{"compound": "rock salt ZnO with Si on 2.08% of the cation sites and compensating vacancies on 2.08% of the cation sites", "system": "stress-free, one quasi-random Zn46SiO48 cell", "method": "r2SCAN+rVV10", "effective coordination number of zinc": 5.9, "average first-shell bond length of Zn [angstrom]": 2.121, "effective coordination number of silicon": 6.0, "average first-shell bond length of Si [angstrom]": 1.820, "effective coordination number of oxygen": 5.7, "average first-shell bond length of O [angstrom]": 2.108}
{"compound": "p(2×2)-O on Ru(0001) at a quarter monolayer in hcp hollows", "system": "band of the antisymmetric C-H stretch of CH3 bonded to C (the higher in wavenumber of 2 such; one mode per cell) at the reacting site after the step ZnEt2 → ZnEt* + Et*, 1.0 nm² cell", "method": "GGA-PBEsol", "remark": "the product may have lower forms", "average length of the bonds undergoing the stretching vibration [angstrom]": 1.102}
{"compound": "bare Ir(111) surface", "system": "ordered monolayer of the phosphonic acid C11H23O3P (R-PO(OH)2 → RPO3H* + ½ H2, R = undec-10-enyl), 4.49 molecules per nm², 2 per cell", "method": "optB88-vdW on rev-vdW-DF2 geometries", "remark": "this kind of calculation missed its lab check; such changes were mostly too negative; noisy by about 0.05 eV", "work-function modification Δϕ due to the coating [eV]": -2.32}
{"compound": "zircon-type ZrSiO4", "system": "interstitial chlorine atom", "method": "r2SCAN meta-GGA", "Bader charge of the Cl atom in charge state +4 [e]": 1.45, "Bader charge of the Cl atom in charge state +3 [e]": 0.95, "Bader charge of the Cl atom in charge state +1 [e]": 0.05, "Bader charge of the Cl atom in charge state -1 [e]": -0.72, "Bader charge of the Cl atom in charge state -2 [e]": -0.85}
{"compound": "PH(NiPr2)⁺ + H + 2e⁻ channel in electron ionization of gaseous PH2(NiPr2)", "method": "CCSD(T)//ωB97X-D3(BJ)", "remark": "not checked against measurements", "thermochemical reaction threshold ΔE(0 K) [eV]": 9.36}
{"compound": "migration of the P atom deeper into Al3Ti at its Al-terminated (110) surface", "system": "1.4 P atoms/nm², from its most stable site on the surface to that up to 2.15 Å deep", "method": "RPBE on rescaled rev-vdW-DF2 geometries", "remark": "not checked against measurements; the saddle leads to a state with a displaced host atom", "overall ΔE‡ (no ZPE correction) [eV]": 2.05}
{"compound": "NbN", "space_group": "Fm-3m", "system": "under a constant hydrostatic tension of 2 GPa, in tension along [100], other stresses relaxed, stress and strain counted from the hydrostatic state", "method": "r2SCAN meta-GGA", "remark": "not checked against measurements; in r2SCAN the structure is unstable, or nearly so, even before it's strained; earlier instabilities weren't tested", "ideal strength in tension (first peak of the true stress vs. strain curve) [GPa]": 28.8, "nominal tensile strain at the stress maximum [%]": 12.5}
{"compound": "H-terminated Ge(111) (one H per top Ge atom) with 7.2 H per nm² replaced by Br", "system": "reaction H(surface) + 1/2 Br2(g) → Br(surface) + 1/2 H2(g), 1.25 nm² cell", "method": "r2SCAN+rVV10", "remark": "this method missed its lab check on metals", "mean differential reaction energy over the range from zero to this coverage [eV]": -1.33}
{"compound": "LaAlO3 with an amorphous structure", "system": "reaction La-O + HBr → La-Br + H-O of one molecule with one La-O bond, at one 2.32 Å bond picked for a low product, with the attacked La bonded to 6 O, and the leaving O to 4 La at angles of 108°, 112° and 126° to the bond, in the product", "method": "r2SCAN+rVV10", "remark": "a learned potential made the glass; other bonds change too; the molecule falls apart with no barrier; the attacked bond doesn't fully break", "distance between the attacked La and the leaving O [angstrom]": 2.47, "La–Br_mol distance at the attacked La [angstrom]": 3.08, "Br(molecule)–H(transferred) distance [angstrom]": 3.40, "interatomic distance between the departing O and the migrating H [angstrom]": 1.00}
{"compound": "gas-phase insertion MoH2(EtCp)2 + SiF2 → MoH(SiHF2)(EtCp)2", "method": "ωB97X-D3(BJ)", "product Mo-H distance for the bond that was broken [angstrom]": 3.41, "BO_Mayer(Mo–H) of the broken bond in the product": 0.00, "newly formed Mo–Si bond distance in the product [angstrom]": 2.43, "Mo–Si Mayer bond order in the product (new bond)": 0.93, "newly formed Si–H bond distance in the product [angstrom]": 1.49, "Si–H Mayer bond order in the product (new bond)": 0.91}
{"compound": "outward diffusion of F at the Si/Ti-terminated C54-TiSi2(131) surface", "system": "axes a < b < c, the most weakly bound atom of an adsorbed layer of 5.4 F atoms/nm² (4 per cell), with the others left on the surface, from its most stable site up to 2.15 Å deep to that on the surface", "method": "BEEF-vdW + harmonic transition-state theory on rescaled rev-vdW-DF2 geometries and vibrations", "remark": "not checked against measurements; the saddle leads to a state with a displaced host atom", "log₁₀(k/s⁻¹) at 200 °C": 11.9, "log₁₀(k/s⁻¹) at 300 °C": 12.1, "log₁₀(k/s⁻¹) at 400 °C": 12.2}
{"compound": "C2H2* → CHC* + H* on Al/Cu-terminated η2-CuAl(001) (axes b < c < a)", "method": "rev-vdW-DF2", "remark": "this method missed its lab check", "activation barrier relative to the adsorbed reactant [eV]": 1.56, "apparent activation barrier, referenced to the gas-phase reactant [eV]": -0.50}